Computed values

Sc(C₂H₅)Cl₂* on Al/Sc-terminated Al₃Sc(111) by rev-vdW-DF2 (remark: this method missed its lab check) → E_f (vs. Sc(s), CH₄(g), HCl(g), H₂(g)) -4.03 eV
gaseous C5Me5⁺, cation of: pentamethylcyclopentadienyl radical by ωB97M-V//ωB97X-D3(BJ) → spin multiplicity of the ground state 3
reaction of CH₃C(O)OOH with Si(OH)(AsH₂)(SiH₃)₂ in water to give CH₃COOH and Si(OH)(AsH₂)(SiH₃)(OSiH₃), undissociated molecules at 1 mol/L in pure water, no explicit solvent by r2SCAN-D4/SMD//B3LYP-D4 (remark: checked against only a few measurements) → ΔrG(25 °C) -503.7 kJ mol⁻¹
polar orthorhombic (Pca21) ZrO2 with Y on 6.25% of the cation sites, Sc on 6.25% of the cation sites and compensating vacancies on 3.12% of the O sites, stress-free, one quasi-random Zr28Y2Sc2O62 cell, single domain, axis 1 the long one and 3 along the polarization as counted from fluorite by r2SCAN+rVV10 (remark: not checked against measurements; a more distorted form of the stress-free polar phase is lower) → piezoelectric coefficient d33 -1.8 pm/V, piezoelectric coefficient d31 1.5 pm/V, piezoelectric coefficient d32 -4.4 pm/V, piezoelectric coefficient d15 0.3 pm/V, piezoelectric coefficient d24 11.0 pm/V, effective piezoelectric coefficient d33,f of a clamped film along c -2.79 pm/V
180° DW on (314̄0) in wurtzite-type AlN, an IDB* with a kink every 3½ cells, whose step moves those kinks, at -3% biaxial strain across the polar axis by GGA-PBEsol (remark: not checked against measurements) → domain wall energy density 324.7 mJ/m², DW migration barrier (whole wall, one step) 187.1 mJ/m², polarisation change across the domain wall 297.9 μC/cm²
reaction Ti(CH3CH(CH3)O)3(CH3C(CH3)O)* → Ti(CH3CH(CH3)O)3* + CH3C(CH3)O* on Si-terminated C49-TiSi2(021) (axes a < c < b) by harmonic transition-state theory on rev-vdW-DF2 (remark: this method missed its lab check on barriers; the barrier may be too low, as DFT didn't follow the whole path) → log10 of the forward rate coefficient in s⁻¹ at 200 °C -2.4, log10 of the forward rate coefficient in s⁻¹ at 300 °C 0.0, log10 of the forward rate coefficient in s⁻¹ at 400 °C 1.8
RuCp2 adsorbed on hydroxylated β-Ga2O3(010), with 5.8 terminal OH and 5.8 bridging OH per nm², coverage 0.73 per nm², intact by r2SCAN+rVV10 → net charge of the adsorbed species by Bader partitioning 0.05 e, change in vacuum level on adsorption -0.23 eV
gas-phase formation of SiCl₃CH₂CH₃ and Al(C₂H₅)₂Cl from SiCl₄ and Al(C₂H₅)₃ via ligand exchange by ωB97M-V//ωB97X-D3(BJ) (remark: not checked against measurements) → activation enthalpy ΔH‡ at 298 K for the singlet pathway from isolated reactants 69.6 kJ mol⁻¹
amorphous SiO₂ surface with 4.1 F atoms per nm², reaction RuO4 → RuO4* (with its Ru=O added across a bond of the surface's Si, which opens), 1.45 nm² cell, gas at 10 Pa by transition-state theory on ωB97M-V//r2SCAN+rVV10 (remark: r2SCAN+rVV10 missed its lab check on sticking probabilities; a higher saddle may lie on the way; an unconfirmed saddle; its electronic state is in doubt; one patch of a glass that a learned potential made; the product can fall back, so it assumes a further step that takes 1 s; the product is barely a minimum; the slab has a lower form; with estimated vibrations) → log10(r_net / s⁻¹) per site at 150 °C, competing reactions neglected -21.7, log10(r_net / s⁻¹) per site at 250 °C, competing reactions neglected -20.0, log10(r_net / s⁻¹) per site at 350 °C, competing reactions neglected -18.8, log10(r_net / s⁻¹) per site at 450 °C, competing reactions neglected -17.9
anatase titania, Ti-site Mn, in its lowest form at each charge by DD-r2SCAN (remark: the supercell may bias an open shell's anisotropy; not checked against measurements) → lowest principal elastic dipole moment at charge -2 and EF = Ev (positive sign: defect expands the lattice) 6.4 eV, middle eigenvalue of the elastic dipole tensor, charge state -2, EF at the valence band maximum (positive for lattice expansion) 13.3 eV, largest principal value of the elastic dipole tensor in charge state -2 with the Fermi level at the VBM (positive for lattice expansion) 13.3 eV
Ru(0001) with 6.0 Cl per nm² on its terrace, etch step *RuOCl2 + *Cl → RuOCl3(g) (the Ru is an adatom, and takes Cl from the terrace), 1.01 nm² cell by r2SCAN+rVV10 (remark: a structure isn't fully relaxed) → zero-point energy correction to the barrier height -0.02 eV
reaction MoO₂Br₂* + H* → MoO₂Br* + HBr* on Mo(110) precovered with 5.3 H per nm², 1.12 nm² cell by harmonic transition-state theory on r2SCAN+rVV10//rev-vdW-DF2 (remark: the same calculation in rev-vdW-DF2 missed its lab check on clean surfaces' barriers; it may split as it lands; no saddle, and the path may rise further; may be too fast, as any rise to the separated fragments isn't counted) → log10(kf/s⁻¹) at 200 °C, per site at unit coverages -14.0, log10(kf/s⁻¹) at 300 °C, per site at unit coverages -9.1, log10(kf/s⁻¹) at 400 °C, per site at unit coverages -5.6
Si(110), with one H on each top Si atom, reaction Si2H6 → SiH2(SiH3)* + H* (opening one of the surface's Si-Si bonds), 1.25 nm² cell by r2SCAN+rVV10 (remark: this method missed its lab check on barriers) → reaction barrier from the adsorbed state 2.51 eV, transition-state energy relative to the separated reactants 2.28 eV
W in Im-3m, interstitial F, most stable site, F next to 4 W, F taken from HF with release of H2 by RPBE on rescaled r2SCAN geometries (remark: not checked against measurements) → solution energy without ZPE correction 6.00 eV, solution energy E_sol with r²SCAN ZPE 5.99 eV
tetragonal BTO, C interstitial by r²SCAN (remark: the perfect host is probably unstable at 0 K; the spin is unsure; a lower state may be missing) → number of unpaired electrons per defect of charge +4 0.0, number of unpaired electrons per defect of charge +2 0.0, number of unpaired electrons per defect of charge 0 0.0, number of unpaired electrons per defect of charge -1 1, number of unpaired electrons per defect of charge -2 0.0, on-site magnetic moment of C in the -1 charge state, integrated over the PAW sphere 0.27 μB
Cl substituting for Co at the coincidence interface of Si-terminated CoSi2(111) with β-Si3N4(0001), one solute atom per 0.49 nm², matched at 4:1 surface cells, rotated by 0°, Si3N4 strained by -1.2% and -1.2% by GGA-PBEsol (remark: not checked against measurements; an idealized interface, with no sites tried inside the Si3N4; the solute relaxes over 1 Å off that site) → solute binding energy at the most stable site relative to a substitutional site in bulk CoSi₂, negative if bound -1.38 eV